DFT results

According to r²SCAN+rVV10, Ge₂SiF₈ [C2/m, No. 12] has a nearest neighbours (Si–F) of 1.68 Å and a nearest neighbours (Ge–F) of 1.88 Å.

According to r²SCAN+rVV10, HgS [Pmmn] has a nearest neighbours (Hg–S) of 2.50 Å.

According to r2SCAN, Sc₂Zn₃In₃ [P6̄m2, No. 187] has a nearest neighbours (Sc–Zn) of 2.87 Å, a nearest neighbours (Zn–In) of 2.95 Å and a nearest neighbours (Sc–In) of 2.97 Å.

At the r2SCAN level, Ca3Ag2F8 [P2/m] shows a nearest neighbours (Ag–F) of 2.21 Å and a nearest neighbours (Ca–F) of 2.27 Å.

At the r²SCAN+rVV10 level, CsRb2Br3 [Immm] shows a nearest neighbours (Rb–Br) of 3.41 Å and a nearest neighbours (Cs–Br) of 3.50 Å.

At the r2SCAN level, KNpF6 [P-31c] shows a nearest neighbours (Np–F) of 2.07 Å and a nearest neighbours (K–F) of 2.64 Å.

At the r²SCAN+rVV10 level, C₂₆H₃₈Cl₂N₂O₄Ru₂ [P1̄, No. 2] shows a nearest neighbours (H–C) of 1.08 Å, a nearest neighbours (C–O) of 1.27 Å, a nearest neighbours (N–C) of 1.31 Å, a nearest neighbours (C–C) of 1.41 Å, a nearest neighbours (N–Ru) of 2.08 Å and a nearest neighbours (Ru–Cl) of 2.44 Å.

At the r2SCAN level, Ag₃Zn₅ [Cmmm, No. 65] shows a nearest neighbours (Ag–Zn) of 2.72 Å and a nearest neighbours (Zn–Zn) of 2.76 Å.

At the r2SCAN level, Sc4NiSi8 [Pmm2] shows a nearest neighbours (Ni–Si) of 2.20 Å, a nearest neighbours (Si–Si) of 2.35 Å and a nearest neighbours (Sc–Si) of 2.75 Å.

According to r²SCAN+rVV10, BaCu₂Bi₂ [P4/nmm, No. 129] has a nearest neighbours (Cu–Bi) of 2.68 Å and a nearest neighbours (Ba–Cu) of 3.53 Å.

At the r2SCAN level, Cm₂SiO₄(CO₃) [P1̄, No. 2] shows a nearest neighbours (C–O) of 1.28 Å, a nearest neighbours (Si–O) of 1.62 Å and a nearest neighbours (Cm–O) of 2.37 Å.

At the r2SCAN level, NbCr₂Pt₈ [Immm, No. 71] shows a nearest neighbours (Cr–Pt) of 2.62 Å and a nearest neighbours (Nb–Pt) of 2.72 Å.

According to r2SCAN, BaCuCr2O8 [P-1] has a nearest neighbours (Cr–O) of 1.62 Å, a nearest neighbours (Cu–O) of 1.94 Å and a nearest neighbours (Ba–O) of 2.87 Å.

According to r²SCAN+U, KBaPuO₄ [I4mm, No. 107] has a nearest neighbours (Pu–O) of 2.02 Å, a nearest neighbours (Ba–O) of 2.58 Å and a nearest neighbours (K–O) of 2.65 Å.

At the r2SCAN level, Ta₂NbMn₉ [P1, No. 1] shows a nearest neighbours (Mn–Mn) of 2.36 Å, a nearest neighbours (Nb–Mn) of 2.76 Å and a nearest neighbours (Ta–Mn) of 2.78 Å.

According to r²SCAN+U, Li₃NiAl₂O₆ [P1̄, No. 2] has a nearest neighbours (Al–O) of 1.88 Å, a nearest neighbours (Ni–O) of 1.89 Å and a nearest neighbours (Li–O) of 2.04 Å.

At the r²SCAN+rVV10 level, CsReH₂Cl₈ [P1̄, No. 2] shows a nearest neighbours (H–Cl) of 1.31 Å, a nearest neighbours (Re–Cl) of 2.30 Å and a nearest neighbours (Cs–Cl) of 3.55 Å.

At the r2SCAN level, WCo₇ [P6̄m2, No. 187] shows a nearest neighbours (Co–Co) of 2.43 Å and a nearest neighbours (W–Co) of 2.51 Å.

At the r2SCAN level, PdAg2Bi [F-43m] shows a nearest neighbours (Ag–Ag) of 2.93 Å, a nearest neighbours (Pd–Ag) of 2.93 Å and a nearest neighbours (Pd–Bi) of 2.93 Å.

According to r²SCAN+rVV10, K₃Cu₃Nb₂Se₈ [C2/c, No. 15] has a nearest neighbours (Nb–Se) of 2.39 Å, a nearest neighbours (Cu–Se) of 2.42 Å and a nearest neighbours (K–Se) of 3.29 Å.

At the r2SCAN level, NiPd₅ [R32, No. 155] shows a nearest neighbours (Pd–Pd) of 2.70 Å and a nearest neighbours (Ni–Pd) of 2.71 Å.

According to r2SCAN, PbAu2S4 [I41/a] has a nearest neighbours (Au–S) of 2.36 Å and a nearest neighbours (Pb–S) of 3.05 Å.

According to r2SCAN, CsRbPdF₄ [Pmmm, No. 47] has a nearest neighbours (Pd–F) of 1.97 Å, a nearest neighbours (Rb–F) of 2.92 Å and a nearest neighbours (Cs–F) of 3.07 Å.

According to r²SCAN+U, NiRuTeO₆ [P3̄1c, No. 163] has a nearest neighbours (Te–O) of 1.96 Å, a nearest neighbours (Ru–O) of 1.98 Å and a nearest neighbours (Ni–O) of 2.12 Å.

According to r2SCAN, Ba8PdPtAu2 [P2/m] has a nearest neighbours (Ba–Pt) of 3.15 Å, a nearest neighbours (Ba–Pd) of 3.18 Å and a nearest neighbours (Ba–Au) of 3.27 Å.

At the r2SCAN level, ScAuGe [P6̄m2, No. 187] shows a nearest neighbours (Au–Ge) of 2.56 Å, a nearest neighbours (Sc–Ge) of 2.85 Å and a nearest neighbours (Sc–Au) of 2.87 Å.

According to r2SCAN, Sr₃Pt₂Ge₄ [C2/m, No. 12] has a nearest neighbours (Pt–Ge) of 2.42 Å and a nearest neighbours (Sr–Ge) of 3.34 Å.

At the r²SCAN+rVV10 level, B₄P₂Br₄ [P2₁/c, No. 14] shows a nearest neighbours (B–B) of 1.68 Å, a nearest neighbours (B–Br) of 1.91 Å and a nearest neighbours (B–P) of 1.99 Å.

According to r²SCAN+U, CsK₂PuF₆ [R3, No. 146] has a nearest neighbours (Pu–F) of 2.30 Å, a nearest neighbours (K–F) of 2.57 Å and a nearest neighbours (Cs–F) of 2.89 Å.

According to r2SCAN, YAu₆Al [C2/m, No. 12] has a nearest neighbours (Au–Al) of 2.59 Å and a nearest neighbours (Y–Au) of 2.88 Å.

At the r2SCAN level, Cu₃Mn₄S₈ [Cm, No. 8] shows a nearest neighbours (Cu–S) of 2.22 Å and a nearest neighbours (Mn–S) of 2.33 Å.

At the r2SCAN level, Hf5Fe4Pd [P4/mmm] shows a nearest neighbours (Hf–Fe) of 2.68 Å and a nearest neighbours (Hf–Pd) of 2.87 Å.